Calculated properties

formula	symmetry	case	functional	remark	result
α-cristobalite SiO2(101) at a hydroxyl coverage of 4.9 nm⁻² (one OH per silanol Si)	-	reaction O-SiH2Me* + NH3 → O-SiHMe(NH2)* + H2 (co-reactant's ligand exchange; following O-H* + SiH3Me → O-SiH2Me* + H2; the grafted Si is bonded to one O of the surface), computational cell spanning 1.63 nm^2	transition-state theory on HSE06-D3(BJ)//r2SCAN+rVV10	r2SCAN+rVV10 missed its lab check on barriers; a higher saddle may lie on the way	log10 of the rate constant (s⁻¹) for reaction from the adsorbed state at 300 °C -0.7; log10 of the rate constant (s⁻¹) for reaction from the adsorbed state at 400 °C 0.9
non-crystalline MgAl2O4	-	reaction Al-O + HF → Al-F + H-O of one molecule with one Al-O bond, at one Al–O bond, 1.76 Å long, picked to give a low transition state, the attacked Al bound to 4 O and the leaving O bound to 2 Al and 1 Mg at 109° and 151° to the bond, once reacted	r2SCAN+rVV10	a learned potential made the glass; other bonds change too; the attacked bond doesn't fully break	net atomic charge on the attacked Al (Bader) 2.52 e; Bader charge on the leaving O atom -1.55 e; Bader charge on the F atom of the molecule -0.88 e; Bader charge of the transferred hydrogen 0.63 e
gaseous SFCl	-	name: chlorofluorosulfur	binary-encounter-Bethe (BEB) theory on G0W0 levels//ωB97X-D3(BJ)	this method missed its lab check	maximum total ionisation cross section by electron impact 7.67 Å²
V_As defect in the interface region of Al2O3 on In0.5Ga0.5As(110)	-	0.6 Å into the In0.5Ga0.5As from interface 1, the upper (110) face of In0.5Ga0.5As against Al2O3, at a site bonded to 1 Al + 2 Ga + 1 In	HISS	one site in one model; a metastable level in HSE06; the same calculation in HSE06 missed its lab check	defect transition level (+3/+2) above EV of In0.5Ga0.5As 0.10 eV; defect transition level (+1/0) above EV of In0.5Ga0.5As 0.76 eV
Re (rhenium)	P6_3/mmc	freestanding [10-10]-oriented nanowire, 0.77 nm in diameter,, 15 atoms/cell, 300 K, I ∥ wire axis	PBEsol + non-self-consistent spin-orbit coupling on rescaled r2SCAN geometries	not checked against measurements	ballistic conductance Gb 2.87 G₀; Sharvin conductance per unit cross section GSh/A 0.485 ×10¹⁵ S/m²; per-area ballistic conductance ratio (G/A)/(G/A)_bulk 0.498; (σ/τ)/(σ/τ)_bulk at equal constant τ 0.189
interstitial C defect in the near-interface region of a SiO2/4H-SiC(11-20) stack	-	1.3 Å into the amorphous SiO2 from interface 2, bonded to 1 C + 1 H + 1 O + 1 Si at charge +2, bonded to 1 O + 2 Si at charge -2, Fermi level at the VBM of 4H-SiC, against graphite	hybrid DFT (HSE06)	one site in one model; the defect moves or rebonds away from this site; not checked against measurements	E^f (q = +2) 1.45 eV; E^f (q = +1) 2.71 eV; E^f (q = 0) 2.99 eV
Ta((CH3)3CN)(HN(CH3)2)(NH) adsorbed on N-terminated ε-TaN(10-11)	-	-	r2SCAN+rVV10//rev-vdW-DF2	the same calculation in rev-vdW-DF2 missed its lab check	formation energy ΔEf with respect to solid tantalum and gaseous CH4, NH3 and H2 0.19 eV
Cl-terminated Si0.5Ge0.5(100)-(2×1) with one Cl per dimer atom	-	etch step (*Si)SiCl3 → *SiCl + SiCl2(g) (SiCl2 leaving; once the site has reacted with 2 HCl), reacting Si with initial Si–Cl 2.04, 2.04, 2.04 Å and Si–Si 2.38 Å, 2.04 Å and 2.38 Å bonds cleaved, 1.22 nm² supercell	rev-vdW-DF2//r2SCAN+rVV10	r2SCAN+rVV10 missed its lab check on desorption; includes the strain of a crowded layer; may include the relief of strain in an etched pit; one random arrangement of the alloy	ΔEr (final state: separated products) 1.34 eV; desorption energy of the gas-phase product 0.35 eV
HCOOH adsorbed on the (111) face of iridium after preadsorption of 1.9 C5H4CH3 groups per nm²	-	periodic surface cell of 1.61 square nanometres	rev-vdW-DF2	this method missed its lab check on clean surfaces; the clean surface's cell may differ in width	shift in adsorption energy vs. the clean surface (positive if weaker) 0.13 eV
hexagonal germanium dioxide	-	palladium at the germanium position	hybrid DFT (HSE06)	-	d_min(Pd–O), q = -2 2.00 angstrom; off-center distance of the Pd dopant, charge state -2 0.06 angstrom
a free-standing (100) film of 6 cation layers cut from non-polar orthorhombic (Pbcn) ZrO2	-	indexed on a 5.0 × 5.6 × 5.2 Å cell, in-plane lattice relaxed, with areas as cut, bare	r2SCAN+rVV10	not checked against measurements; the Pbcn crystal isn't quite a minimum; the film left that phase as it relaxed, and what it became depends on the search	mean cation Bader charge QB in cation layer 1 from the surface, averaged over the upper and lower faces 2.58 e; mean cation Bader charge QB in cation layer 2 from the surface, averaged over the upper and lower faces 2.66 e; mean cation Bader charge QB in cation layer 3 from the surface, averaged over the upper and lower faces 2.67 e
gas-phase ion-pair formation e⁻ + Ti(OtBu)4 → Ti(OtBu)3⁺ + OtBu⁻ + e⁻	-	-	ωB97M-V//ωB97X-D3(BJ)	not checked against measurements	0 K thermochemical limit for the reaction 8.69 eV
CaF2	Fm-3m	interstitial Pt	DD-RSH-CAM	a lower state may be missing; this method missed its lab check on levels	free-to-bound emission linewidth at 300 K (electron capture in charge state +2) 0.97 eV
near-interface O vacancy in HfO2/Ge(001)	-	0.4 Å into the amorphous HfO2 from interface 1, the upper (001) face of Ge against HfO2, at a site bonded to 2 Ge + 1 Hf	hybrid DFT (HSE06)	one site in one model; one charge is only metastable; includes a wider rearrangement of the stack; this method missed its lab check	thermodynamic transition level ε(0/-1) relative to the Ge valence band maximum 1.04 eV; Ec − E(0/-1), Ge -0.37 eV; E(0/-1) − EV, with EV of amorphous HfO2 2.93 eV; (0/-1) charge transition level below the CBM of amorphous HfO2 2.62 eV
amorphous indium-zinc oxide (1:3 In:Zn)	-	Zn atom (with a share of the trapped electrons; neighbours O at 1.96, 2.06 and 2.08 Å; nearest metal Zn at 2.62 Å; 1.84 Å from the defect) at an O vacancy holding one H (charge -1; as H on metal; the missing O was bonded to 1 In and 3 Zn; nearest metals In at 1.5 Å, Zn at 1.8 Å, Zn at 1.9 Å, Zn at 2.2 Å and In at 3.3 Å)	LAK on r2SCAN geometries	such values missed their lab check; a learned potential made the glass; it may ionize in a larger cell; metals trap two of the electrons, and in HSE06 such forms are almost never as stable as charge +1	⁶⁷Zn quadrupolar coupling constant C_Q 14.7 MHz; EFG tensor asymmetry 0.72
Al2O3-on-silicon system with (001) substrate orientation	-	O atom (bonded to 3 Al at 1.77 to 1.97 Å; 2.3 Å from the defect's centre; 5.2 Å into the amorphous Al2O3 from the interface) at an O vacancy (charge +2; 6.7 Å into the amorphous Al2O3 from the interface) in a stack	PBEsol ΔSCF on HSE06 geometries	atoms' shifts narrowly missed their lab check; one small model of the interface; includes a wider rearrangement of the stack; atoms move off their sites	change in the same atom's O 1s binding energy on introducing the defect 0.58 eV; O 1s core-level shift in the initial-state approximation, with respect to the same atom in the absence of the defect 0.58 eV; O 1s chemical shift due to final-state effects, relative to the same atom in the defect-free system 0.00 eV
InAlP2	P-4m2	Sr on Al's site	r2SCAN with HSE06 band edges	this method missed its lab check	E(0/-) - E_VBM 0.51 eV; E_CBM - E(0/-) 1.75 eV
zinc-blende InSb	F-43m	Bi on Sb's site, with the pure elements as reservoirs	r2SCAN+rVV10 with HSE06 band edges	an unsure finite-size correction; not checked against measurements	midgap formation energy 0.36 eV; ground-state defect charge for EF − EV = Eg/2 0.00 e
Fe_4 on TiN(111):O, with O in all sites of the next N layer	-	lowest-energy structure found, unreacted with the surface	RPBE	the same calculation in r2SCAN+rVV10 missed its lab check; an idealized termination	average adatom–adatom binding energy per atom of the cluster, isolated-adatom reference (positive = attractive) 0.22 eV; ΔE per atom relative to bulk metal 1.75 eV; cohesive energy per atom of the adsorbed cluster, including its bonding to the surface, vs. free atoms (positive = bound) 2.52 eV; E_2 + E_2 − EN (adsorbed clusters, N the total number of atoms) 1.53 eV
fluorinated monoclinic HfO2(-111) surface (18.3 F/nm²)	-	O atom (bonded to C, and to Hf of the surface) of intact adsorbed EtCOOH, adsorbed at a surface density of 0.76 × 10¹⁴ per cm²	HSE06 ΔSCF on r2SCAN+rVV10 geometries	not checked against measurements; the surface is metastable, as it has a lower form; a bond of the surface opens	O 1s CLS relative to O bonded to C in gas-phase propanoic acid 1.19 eV
InP (indium phosphide)	-	indium-on-phosphorus antisite defect, total spin moment of 2 μB in the +2 charge state and 3 μB in the +1 charge state	DD-r2SCAN	the spin is unsure; such barriers missed their lab check, and real ones can be far lower	Marcus barrier for electron capture in charge state +2 0.74 eV; classical hole capture barrier at charge +1 from the configuration coordinate diagram 0.00 eV; Eb (Marcus), hole capture, q = +1 0.02 eV
Zn atom occupying an Cu site in amorphous Cu50Ta50	-	mean of the per-site values	DFT (r2SCAN)	a learned potential made the glass	Bader charge on the Zn atom -0.40 e; Bader atomic volume of Zn 13.2 Å^3; magnetic moment of Zn 0 Bohr magnetons; nearest-neighbor distance of Zn 2.40 angstrom
zirconium-doped InP (F-43m) with a dopant concentration of 6.1×10²⁰ atoms/cm³ (3.12% of the indium replaced)	-	uncharged dopants in a regular array, lattice held at its r2SCAN+rVV10 size and shape before doping, -42m symmetry at the dopant	DFT (r2SCAN)	not checked against measurements; another form is close in energy, and other methods may prefer it	interatomic distance from Zr averaged over its first nearest neighbors (1NN) 2.549 angstrom; distance of Zr from the ideal lattice position 0.00 angstrom; magnetic moment per dopant atom 0.93 Bohr magnetons; average distance from the original host atom to its nearest neighbors before substitution 2.549 angstrom; mean linear eigenstrain of the cell 0.072 %; linear lattice strain per unit dopant concentration 1.17 Å^3
an O vacancy near the interface of SiO2 on Si0.75Ge0.25(001) strained to Si	-	2.0 Å into the amorphous SiO2 from interface 1, total charge 0, reaction: Si-Si + NH3 → Si-NH2 + H-Si	hybrid DFT (HSE06)	one path at one site in one model; an end point may not be fully relaxed; more than one step, with one saddle converged; not checked against measurements	relative energy of the transition state (zero: separated neutral site and NH3 gas molecule) 1.07 eV
alpha-Al2O3	R-3c	Nb on Al's site, charge +1, spin 1/2, about C1 symmetry, nucleus: Al with 6 O at 1.84 to 1.99 Å, 3.54 Å from the atom with the most spin	hybrid DFT (HSE06)	the isotropic part lacks core polarization	aluminum-27 A-tensor principal value closest to zero 17.8 MHz; ²⁷Al principal hyperfine constant Aii (middle in magnitude) 18.0 MHz; largest-magnitude principal value of the ²⁷Al hyperfine tensor 22.5 MHz
gas-phase ion-pair formation e⁻ + MgCp2(OH2) → MgCp(OH2)⁺ + Cp⁻ + e⁻	-	-	ωB97M-V//ωB97X-D3(BJ)	not checked against measurements	0 K thermochemical limit for the reaction 6.57 eV
zinc-blende ZnS	F-43m	Cu on Zn's site, net spin 1 μB at charge 0 and 0 μB at charge -1	DD-r2SCAN	such values missed their lab check	free-to-bound emission linewidth at 0 K (electron capture in charge state 0) 0.20 eV
In_As in the vicinity of the HfO2/InAs(001) (In-terminated) interface	-	1.1 Å into the InAs from interface 2, the lower cation-terminated (001) face of InAs against HfO2, at a site bonded to 4 In	hybrid DFT (HSE06)	one site in one model; one charge is only metastable; includes a wider rearrangement of the stack; not converged with the cell's size; this method missed its lab check; includes rebonding	ΔQ between the relaxed geometries of charge states +4 and +2 21.4 amu^½ Å
bare β-Ga2O3(010)	-	reaction H2 → H* + H* (dissociative adsorption), 1.37 nm² cell	transition-state theory on r2SCAN+rVV10	this method missed its lab check on barriers	log10 of the gas-surface reaction rate in s⁻¹ per free site at a reactant gas pressure of 1 Torr and 100 °C 5.3; log10 of the gas-surface reaction rate in s⁻¹ per free site at a reactant gas pressure of 1 Torr and 200 °C 4.9; log10 of the gas-surface reaction rate in s⁻¹ per free site at a reactant gas pressure of 1 Torr and 300 °C 4.6; log10 of the gas-surface reaction rate in s⁻¹ per free site at a reactant gas pressure of 1 Torr and 400 °C 4.4; log10 of the rate constant in s⁻¹ from the adsorbed state at 100 °C 11.5; log10 of the rate constant in s⁻¹ from the adsorbed state at 200 °C 11.6
polar orthorhombic (Pca21) Hf0.5Zr0.5O2 with La on 12.5% of the cation sites and compensating vacancies on 3.12% of the O sites	-	polar-phase (111) in-plane lattice, ε∥ = 0%, this phase in its lowest-energy epitaxial orientation, single quasirandom Hf14Zr14La4O62 supercell	r2SCAN+rVV10	-	volume per cation site 34.94 Å^3; mean in-plane stress (tensile positive) 0.7 GPa
amorphous phase of In-Ga-Zn-O with 1:3:2 cation stoichiometry	-	O atom (bonded to 2 Ga and 1 Zn; 2.62 Å from the defect) at an O vacancy with one H 3.9 Å away (charge -1; as H on metal; the missing O was bonded to 2 Ga and 1 Zn; the metals nearest to the vacant site are Zn at 1.2 Å, Ga at 1.8 Å, Ga at 2.2 Å, Zn at 3.1 Å and Zn at 3.6 Å)	DFT (r2SCAN)	such values missed their lab check; a learned potential made the glass; metals trap two of the electrons, and in HSE06 such forms are almost never as stable as charge +1; includes a lasting rearrangement of the glass	electric quadrupole coupling constant C_Q of the O-17 nucleus 3.14 MHz; EFG tensor asymmetry 0.23
amorphous In-Ga-Zn oxide (In:Ga:Zn = 2:3:1)	-	O atom (bonded to 3 Ga and 1 Zn at 1.94 to 2.11 Å), defect-free, quenched sample 5	LAK on r2SCAN geometries	such values missed their lab check; a learned potential made the glass	electric quadrupole coupling constant C_Q of the O-17 nucleus 1.60 MHz